First-principles data

the intermediate in the aqueous oxidation of the Si-P bond of Si(OH)3-PH2 (a cluster model of phosphorus-doped silicon) by H2O2 (3 further explicit waters, etchant at 1 mol/L, multistep oxidation; at this point: adduct) was studied in B3LYP-D4/C-PCM, where its d(Si–P) for the bond to the leaving group equals 2.302 Å. Within B3LYP-D4/C-PCM, the second transition state in the aqueous cleavage of the Si-P bond of Si(OH)3-PH2 (a cluster model of phosphorus-doped silicon) by OH⁻ (3 further explicit waters, etchant at 1 mol/L, associative path; at this point: Si-P breaks) is found to have a d(Si–P) for the bond to the leaving group of 2.834 Å and an imaginary-mode frequency ν_i (magnitude) of 127 1/cm. the first intermediate in the aqueous cleavage of the Si-P bond of SiH2(OH)-PH2 (a cluster model of phosphorus-doped silicon) by water (helped by NH3) (3 further explicit waters, etchant at 1 mol/L, associative path; at this point: adduct) was studied in B3LYP-D4/C-PCM, where its d(Si–P) for the bond to the leaving group equals 2.460 Å. Within B3LYP-D4/C-PCM, the third transition state in the aqueous oxidation of the Si-P bond of SiH2(OH)-PH2 (a cluster model of phosphorus-doped silicon) by H2SO5 (3 further explicit waters, etchant at 1 mol/L, its parts already together, multistep oxidation; at this point: Si-O forms and H transfer) is found to have a d(Si–P) for the bond to the leaving group of 2.300 Å, an imaginary-mode frequency ν_i (magnitude) of 648 1/cm, an internuclear distance of the nascent Si–O bond of 1.996 Å and an angle between the forming bond and the leaving-group bond of 86 deg. the intermediate in the aqueous oxidation of the Si-P bond of SiH2(OH)-PH2 (a cluster model of phosphorus-doped silicon) by H2O2 with HF (3 further explicit waters, etchant at 1 mol/L, its parts already together, multistep oxidation; at this point: adduct) was studied in B3LYP-D4/C-PCM, where its d(Si–P) for the bond to the leaving group equals 2.269 Å.